Computed values

r2SCAN+rVV10 run on CuCl2(001), top Cu atom (originally bonded to 4 Cl) carrying 1 SCH3 (the surface has 1 Cl fewer), 1.67 nm² cell (remark: a lower magnetic state may exist) finished: Bader charge of the Cu atom = 1.00 e, total Bader charge of the ligands = -0.18 e, Δz of the Cu atom (positive outward) = 0.04 angstrom, shortest copper–surface bond length = 2.29 angstrom, number of surface atoms still bonded to the Cu atom = 4